First-principles data

compound & symmetry & method & remark & formation energy from the elements [eV per atom] & observed \\
\hline
Ag2Co5Cu & Cmmm & HSE06 & doubtful: it includes the strain energy of another functional's geometry & 0.18 & - \\
hexagonal vanadium diboride & - & PBEsol & - & -0.80 & formation enthalpy = -203.9 kJ/mol (hexagonal) \\
ordered VMoSe0.5Te3.5 & P3m1 & r2SCAN+rVV10 & doubtful: it includes the strain energy of another functional's geometry & -0.39 & - \\
VRhPtPd & P4mm & PBEsol & - & -0.34 & - \\
LiCd2GaS4 & I-4 & HSE06 & - & -0.94 & - \\
C6H9TlF3NO & P21/c & r2SCAN+D4 & doubtful: it includes the strain energy of another functional's geometry & -0.60 & - \\
Au2ZnSiSeTe3 & P1 & HSE06 & doubtful: it includes the strain energy of another functional's geometry & -0.16 & - \\
Ge3O4 & Pbam & MS-PBEl & - & -1.23 & - \\